PET-MAD-S 1.6 (machine-learned potential) predicts that In3AlGaPAs4 [No. 5] (-4.5% equibiaxial strain in (100), other strain components zero) has an energy relative to the unstrained cell of 48.81 meV/atom and a mean in-plane stress, positive in tension of -7.554 GPa.
GFN1-xTB (tight binding) gives PbTi3O7 [No. 11] (-1.5% uniaxial deformation along [010]) an energy relative to the unstrained cell of 1.512 meV/atom and a uniaxial stress, positive in tension of -2.967 GPa.
CHGNet 0.3.0 (machine-learned potential) predicts that TiRuSi [No. 62] (-4.5% equibiaxial strain in (001)) has an energy relative to the unstrained cell of 9.956 meV/atom and a mean in-plane stress, positive in tension of -2.671 GPa.
PBEsol gives CsCl-type iron monosilicide (+0.5% equibiaxial strain in (111)) an energy relative to the unstrained cell of 0.604 meV/atom and a mean in-plane stress, positive in tension of 1.945 GPa.
PET-OMat-S (machine-learned potential) gives Np2Te5 [No. 137] (+1.5% uniaxial deformation along [110]) an energy relative to the unstrained cell of 0.916 meV/atom and a uniaxial stress, positive in tension of 0.667 GPa.
SevenNet-l3i5 (machine-learned potential) gives Mg2Hf2Pt4SbAs3 [No. 5] (-2.4% equibiaxial strain in (001)) an energy relative to the unstrained cell of 10.52 meV/atom and a mean in-plane stress, positive in tension of -3.570 GPa.
rigid-ion Morse (force field) gives strontium metasilicate (SrSiO3) [No. 221] (-0.5% equibiaxial strain in (001)) an energy relative to the unstrained cell of 0.258 meV/atom and a mean in-plane stress, positive in tension of -0.796 GPa.
PET-OMat-S+D3(BJ) (machine-learned potential) predicts that ordered Cd0.5Mg0.5Se [No. 156] (under +2.4% shear between [11-20] and [1-100]) has an energy relative to the unstrained cell of 0.655 meV/atom and a shear stress of 0.328 GPa.
r2SCAN+D3(BJ) predicts that 1T-platinum disulphide (under +4.5% shear between [11-20] and [0001]) has an energy relative to the unstrained cell of 3.103 meV/atom and a shear stress of 1.186 GPa.
PBEsol gives rock-salt yttrium(III) nitride [No. 225] (+0.8% equibiaxial strain in (110)) an energy relative to the unstrained cell of 2.161 meV/atom and a mean in-plane stress, positive in tension of 3.024 GPa.
r2SCAN predicts that Sc2VAsO8 [No. 38] (+2.25% equibiaxial strain in (001)) (remark: doubtful: two programs disagree under PBEsol) has an energy relative to the unstrained cell of 7.294 meV/atom.
r2SCAN gives RbUO3Cl [No. 11] (+3% uniaxial deformation along [100]) an energy relative to the unstrained cell of 2.362 meV/atom and a uniaxial stress, positive in tension of 1.171 GPa.
PBEsol predicts that In2Al5As6Sb [R3m] (+0.75% uniaxial strain along [1-100]) has an energy relative to the unstrained cell of 0.234 meV/atom and a uniaxial stress, positive in tension of 0.524 GPa.
rigid-ion Morse (force field) gives MgZn2O3 [No. 164] (+1.6% equibiaxial strain in (0001)) an energy relative to the unstrained cell of 5.333 meV/atom and a mean in-plane stress, positive in tension of 5.648 GPa.
SevenNet-l3i5+D3(BJ) (machine-learned potential) gives CdGaSbS [No. 160] (-1.5% equibiaxial strain in (11-20)) an energy relative to the unstrained cell of 2.597 meV/atom and a mean in-plane stress, positive in tension of -1.037 GPa.
MACE-MPA-0 (machine-learned potential) predicts that Ni12AlAgCu2 [P-1] (-1.5% biaxial strain in the (010) plane) has an energy relative to the unstrained cell of 3.822 meV/atom and a mean in-plane stress, positive in tension of -3.654 GPa.
PET-OMAD-S (machine-learned potential) gives Ni3In2Te2 [C2/m] (+1.5% biaxial strain in the (100) plane, other dimensions held) an energy relative to the unstrained cell of 4.814 meV/atom and a mean in-plane stress, positive in tension of 2.605 GPa.
PET-MAD-S 1.6 (machine-learned potential) gives WGeO4 [No. 52] (-2% equibiaxial strain in (001)) an energy relative to the unstrained cell of 5.732 meV/atom and a mean in-plane stress, positive in tension of -3.582 GPa.
MACE-MPA-0+D3(BJ) (machine-learned potential) gives MgCdSn4O6 [No. 6] (+2% equibiaxial strain in (001)) an energy relative to the unstrained cell of 1.527 meV/atom and a mean in-plane stress, positive in tension of 0.770 GPa.
EAM (force field) predicts that Cu2Al5 [R-3m] (-0.8% biaxial strain in the (0001) plane) has an energy relative to the unstrained cell of 0.980 meV/atom and a mean in-plane stress, positive in tension of -1.278 GPa.
PET-OMat-S (machine-learned potential) predicts that InSc4N5 [I4/m] (-1.5% biaxial strain in the (001) plane) has an energy relative to the unstrained cell of 6.577 meV/atom and a mean in-plane stress, positive in tension of -6.149 GPa.
PBEsol predicts that Ta5Nb3 [P4/mmm] (-0.75% biaxial strain in the (001) plane) (remark: doubtful) has an energy relative to the unstrained cell of 1.703 meV/atom.
PET-MAD-S 1.6 (machine-learned potential) predicts that Cs2PbTe2 [No. 72] (-2.4% equibiaxial strain in (001)) has an energy relative to the unstrained cell of 5.617 meV/atom and a mean in-plane stress, positive in tension of -0.764 GPa.
SevenNet-l3i5 (machine-learned potential) predicts that Pd5PtSn8 [No. 10] (under +3.6% shear between [001] and [010]) has an energy relative to the unstrained cell of 1.793 meV/atom and a shear stress of 0.734 GPa.